According to r2SCAN+rVV10, DEZ/InAs(110) (clean surface) (adsorbed as the whole molecule, 0.64 per square nanometre) (remark: this method missed its lab check) has an adsorption energy (negative if bound) of -1.01 eV.